Simulation summary

formula & symmetry & system & functional & result \\
\hline
monoclinic Zn₂Be₃Si₅N₁₀ & Pc & - & DD-r2SCANH with spin-orbit coupling & theoretical band gap Eg 7.12 eV \\
trigonal Sc₄As₂S₃ & P3̄m1 & - & hybrid DFT (HSE06) & theoretical band gap Eg 0.70 eV \\
tetragonal Ta₄MoFe & P4/mmm & (110) slab & DFT (r2SCAN) & r2SCAN molecular adsorption energy of CH₄ -0.11 eV \\
triclinic LiAlSi₃O₈ & P1̄ & (001) slab & DFT (r2SCAN) & r2SCAN molecular adsorption energy of CH₄ -0.58 eV \\
K9BaO(CN2)4F & P2 & - & DFT (r2SCAN) & magnetization M 0.00 μ_B/atom \\
CoCuAl2 & Cmme & (110) surface, no spin & DFT (r2SCAN) & γ_surf 1.71 J m-2 \\
trigonal RbPa₂P₃ & P3̄m1 & - & DFT (r2SCAN) & atomic volume 26.6 A^3/atom \\
Mg7HfSn7GeF48 & R3 & - & DFT (r2SCAN) & crystal density 4.07 g/cm3; energy relative to competing phases 22 meV/atom; cohesive energy of the solid 4.54 eV atom⁻¹ \\
Li6Nb5WOF35 & P1 & - & r2SCAN+rVV10 & magnetization M 0.00 μ_B/atom \\
CuScTi2N4 & P-3m1 & - & DFT (r2SCAN) & bulk modulus B0 221 GPa \\
rhombohedral Sb₄Te₃ & R3̄m & - & r2SCAN+D4 & shear modulus 21 GPa; elastic modulus 51 GPa \\
orthorhombic LiMg₂NiO₄ & Cmce & - & r2SCAN+U & bulk modulus B0 153 GPa \\
tetragonal Rb₂ThTi₂O₇ & I4/mmm & - & DFT (r2SCAN) & shear modulus 47 GPa; elastic modulus 120 GPa \\
cubic Zr₁₂ZnAl₃ & Im3̄m & - & DFT (r2SCAN) & bulk modulus B0 101 GPa \\
trigonal Li₃LaSb₂ & P3̄m1 & start: r²SCAN & GW (G0W0 from r2SCAN) & theoretical band gap Eg 0.40 eV \\
rhombohedral Mg₃AsN & R3̄c & - & DFT (r2SCAN) & crystal density 3.61 g/cm3; energy relative to competing phases -35 meV/atom; cohesive energy of the solid 3.45 eV atom⁻¹ \\
Si39BC39As & P1 & - & DFT (r2SCAN) & bulk modulus B0 224 GPa \\
monoclinic Cs₃Pd₄PbSn & Cm & - & r2SCAN+rVV10 & crystal density 5.37 g/cm3; energy relative to competing phases 76 meV/atom; cohesive energy of the solid 3.23 eV atom⁻¹; total density of states (TDOS) at EF 0.52 per eV per atom \\
orthorhombic GeSi₂O₆ & Pnma & - & DFT (r2SCAN) & crystal density 4.91 g/cm3; energy relative to competing phases 147 meV/atom; cohesive energy of the solid 5.80 eV atom⁻¹ \\
rhombohedral ZnGaPS & R3m & - & hybrid DFT (HSE06) & theoretical direct gap Eg^dir 2.90 eV; theoretical Eg^SOC 2.75 eV \\
orthorhombic Ce₂MnN₃ & Immm & (001) slab & r2SCAN+rVV10 & work function 2.15 eV \\
LiNdCl4 & I41/a & - & r2SCAN+rVV10 & E_f -2.53 eV atom⁻¹ \\
Li2FeO2 & C2/m & - & hybrid DFT (HSE06) & magnetization M 0.00 μ_B/atom \\
monoclinic NaBi₃O₈ & C2/m & - & r2SCAN+rVV10 & shear modulus 57 GPa; elastic modulus 145 GPa \\